MgPbSeTe (space group R3m) by PET-MAD-S 1.6 (machine-learned potential) → wavenumber of the lowest-lying optical phonon at the Brillouin zone centre (negative if imaginary) 58.42 cm-1